| Formula | Space group | Method | Result |
|---|---|---|---|
| BaZnBe2F8 | No. 12 | DFT-r2SCAN | Zn NQCC (absolute value) 13.7 MHz; frequency of the uppermost Zn NQR line 4.01 MHz; electric field gradient Vzz at Be -0.132 ×10²¹ V/m²; Be-site field-gradient asymmetry parameter 0.17; Be NQCC (absolute value) 0.169 MHz; frequency of the uppermost Be NQR line 0.085 MHz |
| NaBiIn2Br6 | No. 14 | r2SCAN+rVV10 | Bi NQCC (absolute value) 39.4 MHz; frequency of the uppermost Bi NQR line 6.06 MHz; electric field gradient Vzz at In 1.48 ×10²¹ V/m²; In-site field-gradient asymmetry parameter 0.93; In NQCC (absolute value) 27.7 MHz; frequency of the uppermost In NQR line 4.27 MHz |